Calculated properties

Sr2HfMnO6 (space group P4/mmm), +2.4% (001) biaxial strain by RPBE (remark: not the ground state) => net moment 0.30 μB per atom